Simulation summary

| crystal | space group | theory | result |
|---|---|---|---|
| ordered Mn3Ge0.5Si0.5 | P4/mmm | r2SCAN | theoretical density 7.19 g/cc; decomposition energy ΔEd (compound minus competing phases) 0 meV/atom; cohesive energy of the solid 3.71 eV atom⁻¹; DOS(EF) 0.43 per eV per atom |
| Heusler LaCu2In | - | PBEsol | theoretical density 8.14 g/cc; DOS(EF) 0.38 per eV per atom |
| MgTi3N | Pm-3m | r2SCAN | theoretical density 4.14 g/cc; decomposition energy ΔEd (compound minus competing phases) 97 meV/atom; cohesive energy of the solid 4.89 eV atom⁻¹; DOS(EF) 0.59 per eV per atom |
| RaBi2Te4 | Pnma | r2SCAN+rVV10 | theoretical density 7.27 g/cc; decomposition energy ΔEd (compound minus competing phases) -6 meV/atom; cohesive energy of the solid 3.16 eV atom⁻¹ |